First-principles data

* Ba3NbAs3O in Pnma: strained cells' levels (r2SCAN, without spin-orbit coupling) deformation potential constant for holes 2.1 eV
* triclinic Cu2InAlSe3S in #1: strained cells' levels (r2SCAN, without spin-orbit coupling) deformation potential constant for holes 1.3 eV
* CdCN2 in R-3m: strained cells' levels (r2SCAN, without spin-orbit coupling) deformation potential constant for holes 1.3 eV
* rhombohedral SnGe4Te4Se in #160: strained cells' levels (r2SCAN, without spin-orbit coupling) deformation potential constant for holes 3.7 eV